First-principles data

monoclinic La$_2$Sc$_3$Ga$_4$ (space group P2$_1$/c) by r2SCAN meta-GGA → states at the Fermi level 0.60 per eV per atom
triclinic Ge$_2$WF$_8$ (space group P$\bar{1}$) by r2SCAN+U+rVV10 → volume 14.8 Å³ per atom
trigonal Cs$_3$As$_2$F$_9$ (space group P$\bar{3}$m1) by r2SCAN meta-GGA → field gradient Vzz (As) -14.2 ×10²¹ V/m², field gradient's asymmetry (As) 0.00, quadrupole coupling size (As) 107 MHz, highest NQR line (As) 53.3 MHz
monoclinic MnO(PO$_4$) (space group C2/c) by r2SCAN+U → magnetic moment 0.00 μB per atom
orthorhombic BiMnSe$_2$Br (space group Pnma) by r2SCAN+rVV10 → nearest neighbours (Mn–Se) 2.63 Å, nearest neighbours (Mn–Br) 2.68 Å, nearest neighbours (Bi–Se) 2.72 Å
tetragonal ZrNiPd$_2$ (space group P4/mmm) by r2SCAN meta-GGA → interband ε2 (0.5 eV) 5.2, interband ε2 (0.75 eV) 10, interband ε2 (1 eV) 15, interband ε2 (1.25 eV) 17, interband ε2 (1.5 eV) 24, interband ε2 (2 eV) 54
trigonal TlS$_2$O$_6$F$_2$ (space group P$\bar{3}$) by HSE06 hybrid DFT → theoretical least direct gap 1.39 eV
orthorhombic Zr$_3$PdZn$_3$ (space group Imm2) by r2SCAN meta-GGA (remark: metallic, and in good metals electrons carry most of the heat) → bulk over shear modulus 2.78, longitudinal sound speed 4.75 km/s, transverse sound speed 2.34 km/s, mean sound speed 2.63 km/s, Debye temperature 298 K, minimum lattice thermal conductivity 0.76 W/(m K)
AgInSeS (space group I212121) by r2SCAN+rVV10 shifted to the HSE06 gap → theoretical onset above band gap 0.10 eV, onset of direct absorption at 10 per μm 2.61 eV, direct absorption at 589 nm 6.8 per μm, efficiency of an ideal solar cell 0.5 μm thick by direct absorption 30.3 %
monoclinic Sn$_3$AsTe$_2$ (space group C2/c), Mössbauer signal from 119Sn nuclei by r2SCAN+rVV10 → mean isomer shift against CaSnO3 or SnO2 3.10 mm/s
Sc4IrGa3 (space group P4/mmm) by r2SCAN meta-GGA → width of hyperbolic range 0.00 eV, mean interband ε2 from 800 to 2500 nm 29
orthorhombic Fe$_6$AlSi$_5$ (space group Immm) by r2SCAN meta-GGA → mean Bader charge (Fe) -0.73 e, mean Bader charge (Al) 2.28 e, mean Bader charge (Si) 0.42 e